First-principles data

With PBE0-D3(BJ), we obtain for the gas-phase reaction SiH3OCH(CH2N(CH3)2)(CH3) → Hdmap + SiH2 (Hdmap: 1-dimethylamino-2-propanol) (remark: not checked against measurements) an enthalpy change for the reaction at 298 K of 318.2 kJ/mol and a reaction entropy at 298 K and 1 bar of 169 J/(mol K). Calculations on the gas-phase reaction cyclo[C(CO)CHCHCHCH] → cyclo[CCHCHCHCH] + CO with r2SCAN-D4//PBE0-D3(BJ) (remark: not checked against measurements) yield an enthalpy change for the reaction at 298 K of 336.3 kJ/mol. With PBE0-D3(BJ), we obtain for the gas-phase reaction SeH(NMe2) → SeH2 + MeN=CH2 (remark: not checked against measurements) a ΔH(298 K) of reaction of 31.2 kJ/mol and a reaction entropy at 298 K and 1 bar of 160 J/(mol K). Calculations on the gas-phase reaction SiMe(OMe)3 + HF → SiMeF(OMe)2 + MeOH with ωB97M(2)//PBE0-D3(BJ) (remark: not checked against measurements) yield a ΔH(298 K) of reaction of -41.9 kJ/mol.